Simulation summary

| Compound | Space group | Theory | E$_{form}$ [eV/atom] |
|---|---|---|---|
| ordered PbS$_{0.5}$Se$_{0.5}$ | I-42d | DFT-LDA | -0.24 |
| Ba$_4$H$_4$At$_3$I | I4mm | r2SCAN meta-GGA | -1.47 |
| WRu$_2$Si | P4/mmm | RPA@r2SCAN | -0.31 |
| Cs$_2$RbKH$_4$ | P4/mmm | r2SCAN meta-GGA | -0.24 |